Calculated properties

Crystal  Space group  Method  Remark  Debye mean of the sound speeds [km/s]  Highest sound speed in any direction [km/s]  Lowest sound speed in any direction [km/s]  Acoustic impedance of a polycrystal [MRayl]  Least lattice thermal conductivity at 300 K by Cahill's model [W/(m K)]
tetragonal Au2CaO4  I4_1/a, No. 88  r²SCAN  -  2.68  5.20  1.82  41.0  0.86
monoclinic Ga2Mn3O8  C2/m, No. 12  r2SCAN+U  -  3.96  8.77  2.76  32.6  1.25
monoclinic Sn3Sr2O8  C2/m, No. 12  r²SCAN  -  3.18  6.20  2.11  31.5  0.92
Rb2CuTaTe4  Fddd  r²SCAN  -  1.13  3.05  0.65  10.8  0.21
Cu2Mg(PO4)2  P21/c  r2SCAN+U  -  3.89  7.96  3.03  22.7  1.18
rhombohedral KScC2O6  R-3, No. 148  r²SCAN  -  3.17  7.54  2.22  15.1  1.06
tetragonal ZnSr2Si2O7  P-42_1m, No. 113  r²SCAN  -  3.78  6.60  3.23  25.7  1.07
triclinic Cu2Cd3As4O16  P1, No. 1  r2SCAN+U  -  2.16  5.34  1.37  18.7  0.71
rhombohedral SnMgO3  R3c, No. 161  r²SCAN  -  4.63  7.44  4.10  41.9  1.36
hexagonal AuCs3O  P6_3/mmc, No. 194  r2SCAN+rVV10  -  0.94  2.34  0.48  10.9  0.19
monoclinic InSbO4  P2_1/c, No. 14  r²SCAN  -  3.97  7.74  2.35  46.0  1.21
rock-salt MgO  -  r2SCAN+U+rVV10  -  6.78  10.23  5.59  35.8  1.74
rhombohedral Pt2Te2Se  R-3m, No. 166  r²SCAN  metallic, and in good metals electrons carry most of the heat  1.37  3.68  0.98  24.8  0.35
schiavinatoite (NbBO4)  -  r²SCAN  -  6.04  11.04  4.11  50.6  1.71
Hg2ZnS3  Cmc21  r²SCAN  -  1.96  4.05  1.59  24.5  0.47
Lu2Sn2O7  Fd-3m  r²SCAN  -  3.91  6.45  3.35  53.1  1.16